First-principles data

- trigonal Cd2 Hg1 Se3 (space group P3m1, No. 156): Stillinger-Weber (force field) V/N 28 Å^3/atom
- Cs4ZnCl6 (space group Im-3m): PBEsol conduction-band effective mass 0.50 m0